{"compound": "a free-standing (11-20) film of 10 cation layers cut from wurtzite (P63mc) GaN", "system": "with 4 H2O taken up on each face per 29 Å² cell", "method": "r2SCAN+rVV10", "remark": "not checked against measurements; some molecules are loosely bound and turn easily; sensitive to the arrangement of H; the k-mesh can miss a band edge", "ionisation potential averaged over the two faces [eV]": 5.55, "electron affinity averaged over both surfaces [eV]": 2.90, "calculated electronic band gap (counting any surface states) [eV]": 2.66}
{"compound": "hydroxylated α-Al2O3(0001) slab carrying 15.3 bridging OH groups per square nanometer of surface", "system": "C atom (in a molecule with no bond to the surface; bonded to H and 2 C; one of 5 alike) of intact adsorbed aniline, areal coverage of 0.73 per square nanometer", "method": "r2SCAN ΔSCF on r2SCAN+rVV10 geometries", "C 1s XPS binding energy referred to the vacuum level of the surface before adsorption and calibrated to a single measured peak [eV]": 289.37}
{"compound": "zinc blende Ge0.5Si0.5", "system": "Cu interstitial, ordered structure, +1 charge state", "method": "r2SCAN + T-matrix", "remark": "not checked against measurements; the real, disordered material conducts heat much less well; rough, as an atom is too loosely held to be harmonic", "resonance frequency for phonon scattering [THz]": 1.7}
{"compound": "BP", "space_group": "F-43m", "system": "Frank partial of interstitial type, Burgers vector 1/3⟨111⟩, line along ⟨110⟩, fault plane (111), core structure: 5/7 ring, with every atom fourfold, dipole array with cores 16 Å apart", "method": "r²SCAN", "remark": "not checked against measurements; the cell has little or no gap, so it may not be converged", "minimum bond angle at the B core [degrees]": 87, "upper limit of the bond-angle range at the B core [degrees]": 133}
{"compound": "aqueous etch step in which H2O, aided by the F⁻ ion, breaks the Si-O bond of the SiO2 model cluster Si(OH)3-OSi(OH)3", "system": "3 additional explicit H₂O, etchant at 1 mol L⁻¹, associative reaction path", "method": "PBE0-D3(BJ)/SMD//B3LYP-D4", "remark": "this method missed its lab check; the change with temperature is unreliable", "log10 k (Eyring, per bond, k in s⁻¹, 80 °C, 1 M etchant)": 2.1}
{"compound": "cerium-doped tetragonal HfO2 (P42/nmc) at 6.25% cation substitution, dopants stacked in consecutive adjacent cation planes normal to the polar structure's c axis", "system": "Hf30Ce2O64 supercell, cell shape and volume relaxed to zero stress", "method": "GGA-PBEsol", "remark": "the same calculation in r2SCAN+rVV10 missed its lab check", "energy referenced to the polar Pca21 structure [meV per formula unit]": 57.6}
{"compound": "In in place of one Ti atom 1.3 Å below the Al-terminated γ-TiAl(110) surface", "system": "indices of the four-atom cell", "method": "BEEF-vdW on rescaled rev-vdW-DF2 geometries", "remark": "the same calculation in rev-vdW-DF2 missed its lab check on pure metals", "substitution energy of In for Ti (In referenced to gas-phase InH3 minus 3/2 H2, Ti to solid Ti) [eV]": -1.59, "solute segregation energy (zero at the corresponding site 4.2 Å deep, negative where this site is more stable) [eV]": -0.69}
{"compound": "reaction Al(iPr-amd)Cl* → AlCl* + iPr-amd* on Al-terminated θ-CuAl2(001)", "system": "iPr-amd: N,N'-diisopropylacetamidinate", "method": "harmonic transition-state theory on RPBE//rev-vdW-DF2", "log10 of the rate constant of the forward reaction in s⁻¹ at 200 °C": 7.4, "log10 of the rate constant of the forward reaction in s⁻¹ at 300 °C": 8.5, "log10 of the rate constant of the forward reaction in s⁻¹ at 400 °C": 9.3, "lg(k_rev/s⁻¹) at 300 °C, site-normalised, unit coverages": 5.9}
{"compound": "gaseous AlF(NH2)", "system": "name: amidofluoroaluminium", "method": "ωB97M-V//ωB97X-D3(BJ)", "E(cation//cation) − E(cation//neutral) [eV]": -0.96, "negative-ion energy change on relaxing from the neutral's geometry [eV]": -0.26}
{"compound": "an intermediate of the gas-phase ligand exchange RhCl(CO)2 + SiH2Cl2 → RhH(CO)2 + SiHCl3", "system": "singlet, whose only reacting bonds are the old Rh-Cl and the new Rh-H", "method": "ωB97X-D3(BJ)", "S_rel (298 K, 1 bar, separated reactants as zero) [J/(mol K)]": -174.9, "d(Rh–Si) of the additional bond between the reactants [Å]": 2.27, "Mayer bond order of the additional Rh–Si bond between the two reactants": 1.01, "net Hirshfeld charge on the first reactant moiety [e]": 0.11}
{"compound": "tetragonal (P42/nmc) ZrO2 with Al on 6.25% of the cation sites, Ce on 3.12% of the cation sites and compensating vacancies on 1.56% of the O sites", "system": "stress-free, one quasi-random Zr29Al2CeO63 cell", "method": "HSE06 on r2SCAN+rVV10 geometries", "remark": "the same calculation in r2SCAN+rVV10 missed its lab check", "energy referenced to the polar Pca21 structure [meV per formula unit]": -32.4}
{"compound": "orthorhombic Rb-Au compound Rb2Au3", "space_group": "Immm, no. 71", "system": "r2SCAN-relaxed structure, a < b < c", "method": "LAK", "vF (Fermi-surface average) [×10⁵ m/s]": 10.2}
{"compound": "gas-phase electron-impact dissociative ionization e + SnF2I → SnF2⁺ + I + 2e", "method": "ωB97M-V//ωB97X-D3(BJ)", "remark": "not checked against measurements", "thermodynamic threshold energy at 0 K [eV]": 11.50}
{"compound": "NEt3 adsorbed on TiN(111), with a full layer of NH in the places of the next N", "system": "coverage 1.08 per nm², intact", "method": "r2SCAN+rVV10", "remark": "an idealized termination", "surface distortion energy [eV]": 0.02, "molecular deformation energy on adsorption [eV]": 0.03, "interaction energy of the strained adsorbate and surface in the distortion/interaction analysis [eV]": -0.63, "non-local dispersion part of the adsorption energy [eV]": -0.45}
{"compound": "cubic Mo (molybdenum)", "space_group": "Im-3m, no. 229", "system": "Mn solute–vacancy exchange jump into a neighboring Mo site, 2.73 Å hop along (0.5, 0.5, 0.5) in fractional coordinates", "method": "RPBE", "remark": "not checked against measurements", "saddle-point energy relative to the initial state [eV]": 0.86}
{"compound": "gas-phase reaction HfI4 + cyclo[OSiH2OSiH2OSiH2] → Hf(OSiH2OSiH2OSiH2I)I3", "system": "second reactant: a molecular model of a siloxane ring of three Si; surface modeled: silica", "method": "PW6B95-D3(BJ)//ωB97X-D3(BJ)", "remark": "not checked against measurements", "activation enthalpy at 298 K relative to the separated reactants on the singlet surface [kJ/mol]": 45.7}
{"compound": "Si-Si bond hydrolysis (Si cluster model: Si(SiH3)F2-SiH3, assisting base: ethylenediamine, solvent: water)", "system": "3 additional explicit H₂O, etchant at 1 mol L⁻¹, associative reaction path", "method": "ωB97M-V/SMD//B3LYP-D4", "remark": "this method missed its lab check", "gas-phase electronic contribution to ΔG‡ at 25 °C [kJ/mol]": 90.7, "implicit solvation contribution to the free energy barrier at 25 °C [kJ/mol]": -47.3, "ΔZPE term of the free-energy barrier ΔG‡ at 25 °C [kJ/mol]": -3.4, "ΔH‡_thermal (25 °C, excl. ZPE) [kJ/mol]": -1.2, "contribution of the entropy of activation to ΔG‡ at 25 °C (−TΔS‡) [kJ/mol]": 1.3}
{"compound": "incoming H atom adsorbed on Ir(111) with 23.3 B per nm² already on the surface", "system": "slab area 1.03 × 10⁻¹⁴ cm² per cell", "method": "rev-vdW-DF2", "remark": "the search may have missed a lower arrangement of the layer", "shortest interfacial H–B bond, adsorbate H to surface B [Å]": 1.20}
{"compound": "Ca+V co-substituted rocksalt AlN (cation-site fractions: 25% Ca, 12.5% V)", "system": "zero stress, one Al30Ca12V6N48 special quasirandom structure (SQS)", "method": "r2SCAN+rVV10", "remark": "not checked against measurements", "lattice parameter a [Å]": 4.353}
{"compound": "gaseous NiHBr", "system": "name: bromohydridonickel", "method": "ωB97M-V//ωB97X-D3(BJ)", "spin multiplicity of the lowest electronic state": 3}
{"compound": "reaction in water in which HF and H3O⁺ jointly split the Nb–N bond of a NbO(OH)2-NHNbO(OH)2 cluster mimicking an oxidized niobium nitride surface", "system": "with 3 extra waters treated explicitly, 1 mol L⁻¹ preassembled etchant, metal first coordinates the incoming group", "method": "ωB97M-V/SMD//B3LYP-D4", "remark": "this method missed its lab check; the change with temperature is unreliable; the metal has fewer neighbors than in many solids, so may react far more easily than its film; the metal may hold too few waters; ωB97M-V's barriers on metals are below measured ones; forms with a further bridge, which can be much lower, were left out", "Δ‡G at 80 °C (greatest increase from the reactants or any preceding local minimum) [kJ/mol]": 46.4, "log10 k (Eyring, per bond, k in s⁻¹, 80 °C, 1 M preassociated etchant)": 6.0}
{"compound": "chlorine substituting for oxygen in amorphous indium zinc oxide with In:Zn = 1:3", "system": "mean value over the sites", "method": "HSE06", "remark": "a learned potential made the glass; not checked against measurements; some sites trap no further electrons; some of its traps are shallow in r2SCAN, and may ionise in a larger cell", "(-/+) defect level below the bottom of the conduction band [eV]": -1.31}
{"compound": "amorphous ternary oxide containing indium and gallium in a mole ratio of 1 to 5", "system": "In atom (bonded to 6 O; 2.85 Å from the defect) at interstitial H (charge -1; as a hydroxyl; nearest metals Ga at 2.5 Å, In at 2.5 Å, Ga at 2.5 Å, Ga at 2.8 Å and In at 2.9 Å)", "method": "LAK on r2SCAN geometries", "remark": "such values missed their lab check, which had only other elements; a learned potential made the glass; metals trap two of the electrons, and in HSE06 such forms are almost never as stable as charge +1", "C_Q (e²qQ/h) of ¹¹⁵In [MHz]": -205}
{"compound": "cubic Rh (elemental rhodium)", "space_group": "Fm-3m, no. 225", "system": "Sb solute–vacancy exchange jump into a neighboring Rh site, 2.69 Å hop along (0, 0.5, 0.5) in fractional coordinates", "method": "RPBE + a wind-force scattering model", "remark": "the same calculation in r2SCAN missed its lab check; its sign is often wrong in transition metals", "wind effective valence times resistivity, K, with the current parallel to the atomic jump (negative sign for a wind force along the electron flow) [uOhm cm]": 84}
{"compound": "H-transfer step from adsorbed CCHCHCHCH(C)O to the Ru(10-15) surface, CCHCHCHCH(C)O* → CCHCCHCH(C)O* + H*", "method": "optB88-vdW//rev-vdW-DF2", "remark": "not checked against measurements", "reaction energy relative to isolated adsorbed species, without coadsorbate interactions [eV]": 0.46}
{"compound": "amorphous Si3N4 with 4.3 NH2 and 4.3 NH per nm²", "system": "reaction N-H* + Hf(NMe2)4 → N-Hf(NMe2)3* + HNMe2 (Hf(NMe2)4 = tetrakis(dimethylamido)hafnium) at a full inhibitor layer of acetic acid (bound by AcOH + NH2* → C2H3O2* + NH3; 4.3 per nm²), 1.16 nm² cell", "method": "rev-vdW-DF2//r2SCAN+rVV10", "remark": "not checked against measurements; its edge-sharing tetrahedra may be unusually reactive; one patch of a glass that a learned potential made; the slab has a lower form", "apparent barrier (transition state vs. separated reactants) [eV]": 0.70, "activation energy from the adsorbed state [eV]": 1.39, "inhibitor-induced shift in transition-state energy (inhibited minus uninhibited surface, each at its best site) [eV]": 1.33, "reaction energy from the separated reactants to the adsorbed products [eV]": 0.38, "reaction energy from the separated reactants to the separated products [eV]": 0.06}
{"compound": "the aqueous cleavage of the Si-O bond of Si(OH)3-OSiH3 (a cluster model of SiO2) by water (helped by NH3)", "system": "3 further explicit waters, etchant at 1 mol/L, associative path", "method": "PBE0-D3(BJ)/SMD//B3LYP-D4", "remark": "this method missed its lab check", "Gibbs free energy of the reactant complex relative to the separated reactants at 25 °C [kJ/mol]": 3.0, "relative Gibbs energy of TS1 (Si-O bond forming and H transfer, 25 °C, separated reactants taken as zero) [kJ/mol]": 56.1, "ΔG(separated reactants → intermediate adduct) at 25 °C [kJ/mol]": 40.0, "G_rel(TS2) at 25 °C (Si–O bond rupture, isolated reactants = 0) [kJ/mol]": 59.0, "Gibbs free energy of the product complex relative to the separated reactants at 25 °C [kJ/mol]": 10.7}
{"compound": "gaseous CHF2CHF", "system": "name: 1,2,2-trifluoroethyl radical", "method": "ωB97M-V//ωB97X-D3(BJ)", "F 2p contribution to the orbital occupied by the extra electron in the fragmented anion [%]": 81, "C 2p contribution to the orbital occupied by the extra electron in the fragmented anion [%]": 11, "C 2s contribution to the orbital occupied by the extra electron in the fragmented anion [%]": 5, "RMS radius of the excess-electron orbital in the fragmented anion [Å]": 1.4}
{"compound": "bare α-quartz SiO2(0001), closed by siloxane bridges", "system": "etch step (*O)4Si + HF(g) + H2O(g) → (*O)3SiF + *OH + H2O(g) (HF breaking the Si-O back bond, with H2O as the proton's relay), simulation box with 1.44 nm² in-plane area", "method": "HSE06-D3(BJ)//r2SCAN+rVV10", "remark": "one edge is a state of the slab's back", "calculated pre-reaction bandgap of the thin slab with surface states [eV]": 7.71, "pre-reaction highest occupied energy level of the slab with respect to vacuum [eV]": -9.71, "lowest unoccupied level of the slab relative to the vacuum level before reaction [eV]": -2.00}
{"compound": "the reaction CHCHC* → CHC* + CH* on Si-terminated tetragonal MoSi2(112)", "method": "harmonic transition-state theory on rev-vdW-DF2", "remark": "this method missed its lab check on barriers; the surface itself rearranges; a much lower path may exist", "lg(k_rev/s⁻¹) at 300 °C, site-normalised, unit coverages": -6.7}
{"compound": "reaction Co(EtCp)* → Co* + (EtCp)* on Co(0001)", "method": "harmonic transition-state theory on rev-vdW-DF2", "remark": "this method missed its lab check on barriers; the saddle has no imaginary mode on a rigid slab", "log10 of the rate constant of the forward reaction in s⁻¹ at 200 °C": 6.3, "log10 of the rate constant of the forward reaction in s⁻¹ at 300 °C": 7.3, "log10 of the rate constant of the forward reaction in s⁻¹ at 400 °C": 8.0, "lg(k_rev/s⁻¹) at 300 °C, site-normalised, unit coverages": 8.8}
{"compound": "gaseous SeMe(OiPr)", "method": "PBE0-D3(BJ)", "R(Se-C), central atom-ligand [Å]": 1.933, "R(Se-O), central atom-ligand [Å]": 1.795, "central Se atomic charge from intrinsic atomic orbitals [e]": 0.41, "q_Bader(Se), central atom [e]": 0.57}